- perovskite SrTiO₃ with 2 Ti replaced by Hf in a supercell of 8 formula units, one quasi-random cell, stress-free, space group Cc, pseudocubic axes a ≤ b ≤ c, single domain at 0 K and fixed strain: r²SCAN+rVV10 with PBEsol's Born charges and ε∞ (remark: this method missed its lab check; a very soft mode makes the permittivity uncertain along one axis; functionals give different space groups; the cell is polar, so this may be a frozen ferroelectric's response; omits the quantum motion that keeps real SrTiO3 non-polar) mean static permittivity 237, static permittivity along a 330, static permittivity along b 330, static permittivity along c 51.7
- Hf₀.₅Zr₀.₅O₂ in the tetragonal P42/nmc structure with La replacing 18.8% of the cations, charge-balanced by vacancies on 4.69% of the O sites, stress-free, one quasi-random Hf13Zr13La6O61 cell: LDA (remark: the same calculation in r2SCAN+rVV10 missed its lab check; the tetragonal cell is distorted, and is tetragonal only on average; nearer to cubic than to tetragonal) mean static permittivity (at fixed strain) 31.5, lowest principal static permittivity (at fixed strain) 24.1, middle principal static permittivity (at fixed strain) 27.6, highest principal static permittivity (at fixed strain) 42.9
- Mg-substituted polar orthorhombic ZrO₂ with Mg on 3.12% of cation sites and 1.56% of the O sites vacant to compensate it, (001) film at +3% biaxial strain, one quasi-random Zr31MgO63 cell: r²SCAN+rVV10 (remark: not checked against measurements) mean static permittivity (at fixed strain) 28.8, static permittivity normal to the film (at fixed strain) 30.6, mean optical permittivity 4.95, static permittivity along the long axis a (at fixed strain) 22.0, static permittivity along b (at fixed strain) 33.7, static permittivity along the polar axis c (at fixed strain) 30.6
- Ga-substituted m-phase Hf₀.₅Zr₀.₅O₂ (P21/c) with a Ga cation fraction of 6.25% and a compensating O-vacancy fraction of 1.56%, clamped to the polar phase's (001) plane at +3% biaxial strain, in its own lowest orientation, one quasi-random Hf15Zr15Ga2O63 cell: PBEsol (remark: not checked against measurements) mean static permittivity (at fixed strain) 19.5, static permittivity normal to the film (at fixed strain, with its long axis in the film's plane and its twofold axis in the film's plane) 21.4, mean optical permittivity 5.04, lowest principal static permittivity (at fixed strain) 16.8, middle principal static permittivity (at fixed strain) 20.1, highest principal static permittivity (at fixed strain) 21.7
- tetragonal (P42/nmc) Hf0.5Zr0.5O2 with Ce on 6.25% of the cation sites, clamped to the polar phase's (001) plane at -1% biaxial strain, in its own lowest orientation, one quasi-random Hf15Zr15Ce2O64 cell: PBEsol (remark: the same calculation in r2SCAN+rVV10 missed its lab check) mean static permittivity (at fixed strain) 53.7, static permittivity normal to the film (at fixed strain, with its fourfold axis in the film's plane) 72.7, lowest principal static permittivity (at fixed strain) 20.4, middle principal static permittivity (at fixed strain) 67.1, highest principal static permittivity (at fixed strain) 73.6
- polar orthorhombic (Pca21) Hf0.5Zr0.5O2 with Ga on 6.25% of the cation sites and F on 3.12% of the anion sites, stress-free, one quasi-random Hf15Zr15Ga2O62F2 cell: PBEsol mean static permittivity (at fixed strain) 24.3, static permittivity along the long axis a (at fixed strain) 21.4, static permittivity along b (at fixed strain) 26.0, static permittivity along the polar axis c (at fixed strain) 25.4
- monoclinic (P21/c) HfO2 with Sr on 3.12% of the cation sites and compensating vacancies on 1.56% of the O sites, clamped to the polar phase's (001) plane at -2% biaxial strain, in its own lowest orientation, one quasi-random Hf31SrO63 cell: PBEsol (remark: not checked against measurements) mean static permittivity (at fixed strain) 17.5, static permittivity normal to the film (at fixed strain, with its long axis along the film's normal and its twofold axis in the film's plane) 15.2, mean optical permittivity 4.94, lowest principal static permittivity (at fixed strain) 14.8, middle principal static permittivity (at fixed strain) 18.5, highest principal static permittivity (at fixed strain) 19.3
- tetragonal Hf₀.₅Zr₀.₅O₂:Ge (P42/nmc, Ge at 6.25% of cations), stress-free, one quasi-random Hf15Zr15Ge2O64 cell: HSE06 (remark: the same calculation in r2SCAN+rVV10 missed its lab check; the tetragonal cell is distorted, and is tetragonal only on average; the cell is held, and may deform if free; functionals disagree widely) mean static permittivity (at fixed strain) 67.3, lowest principal static permittivity (at fixed strain) 19.0, middle principal static permittivity (at fixed strain) 53.0, highest principal static permittivity (at fixed strain) 129.8
- Pca2₁ Hf₀.₅Zr₀.₅O₂ with 12.5% Ce on the cation sites, (001) film at -2% biaxial strain, one quasi-random Hf14Zr14Ce4O64 cell: PBEsol (remark: not checked against measurements) mean static permittivity (at fixed strain) 25.4, static permittivity normal to the film (at fixed strain) 28.1, mean optical permittivity 5.67, static permittivity along the long axis a (at fixed strain) 22.0, static permittivity along b (at fixed strain) 26.2, static permittivity along the polar axis c (at fixed strain) 28.1
- polar orthorhombic (Pca21) HfO2 with Al on 12.5% of the cation sites, Ce on 6.25% of the cation sites and compensating vacancies on 3.12% of the O sites, stress-free, one quasi-random Hf26Al4Ce2O62 cell: r²SCAN+rVV10 mean static permittivity (at fixed strain) 24.6, static permittivity along the long axis a (at fixed strain) 20.4, static permittivity along b (at fixed strain) 23.4, static permittivity along the polar axis c (at fixed strain) 29.8
- monoclinic (P21/c) HfO2 with Si on 6.25% of the cation sites, clamped to the polar phase's (001) plane at +2% biaxial strain, in its own lowest orientation, one quasi-random Hf30Si2O64 cell: r²SCAN+rVV10 (remark: not checked against measurements) mean static permittivity (at fixed strain) 17.2, static permittivity normal to the film (at fixed strain, with its long axis in the film's plane and its twofold axis in the film's plane) 19.2, mean optical permittivity 4.48, lowest principal static permittivity (at fixed strain) 14.7, middle principal static permittivity (at fixed strain) 17.4, highest principal static permittivity (at fixed strain) 19.5
- polar orthorhombic (Pca21) ZrO2 with Sr on 9.38% of the cation sites and compensating vacancies on 4.69% of the O sites, stress-free, one quasi-random Zr29Sr3O61 cell: r²SCAN+rVV10 mean static permittivity (at fixed strain) 27.9, static permittivity along the long axis a (at fixed strain) 23.1, static permittivity along b (at fixed strain) 26.8, static permittivity along the polar axis c (at fixed strain) 33.7
- vacancy-compensated monoclinic P21/c HfO₂ (12.5 cation% Al, 3.12% of O sites vacant) with the dopants in successively filled adjacent cation layers perpendicular to [010] of the polar phase, stress-free, Hf28Al4O62 cell: r²SCAN+rVV10 mean static permittivity (at fixed strain) 16.5, lowest principal static permittivity (at fixed strain) 14.2, middle principal static permittivity (at fixed strain) 16.9, highest principal static permittivity (at fixed strain) 18.3
- Sc/F co-substituted tetragonal ZrO₂ of space group P42/nmc, with Sc on 3.12% of cation sites and F on 1.56% of anion sites, stress-free, one quasi-random Zr31ScO63F cell: PBEsol (remark: the same calculation in r2SCAN+rVV10 missed its lab check) mean static permittivity (at fixed strain) 53.4, lowest principal static permittivity (at fixed strain) 19.7, middle principal static permittivity (at fixed strain) 67.3, highest principal static permittivity (at fixed strain) 73.2
- HfO₂ in the tetragonal P42/nmc structure with La replacing 6.25% of the cations, charge-balanced by vacancies on 1.56% of the O sites, clamped to the polar phase's (111) plane at -2% biaxial strain, in its own lowest orientation, one quasi-random Hf30La2O63 cell: LDA (remark: the same calculation in r2SCAN+rVV10 missed its lab check; the tetragonal cell is distorted, and is tetragonal only on average) mean static permittivity (at fixed strain) 32.2, static permittivity normal to the film (at fixed strain, with its fourfold axis at about 55° to the film's normal) 41.8, lowest principal static permittivity (at fixed strain) 24.1, middle principal static permittivity (at fixed strain) 25.2, highest principal static permittivity (at fixed strain) 47.3
- Hf₀.₅Zr₀.₅O₂ in the tetragonal P42/nmc structure with Fe replacing 12.5% of the cations, charge-balanced by vacancies on 3.12% of the O sites, stress-free, one quasi-random Hf14Zr14Fe4O62 cell: r²SCAN+rVV10 (remark: this method missed its lab check; the tetragonal cell is distorted, and is tetragonal only on average) mean static permittivity (at fixed strain) 26.2, lowest principal static permittivity (at fixed strain) 22.6, middle principal static permittivity (at fixed strain) 27.4, highest principal static permittivity (at fixed strain) 28.6